{"compound": "RhCu2Al3", "space_group": "P-3m1", "method": "HSE06", "computed band gap [eV]": 0.00}
{"compound": "HfCo4Ge6", "space_group": "I-42m", "method": "HSE06", "computed band gap [eV]": 0.00}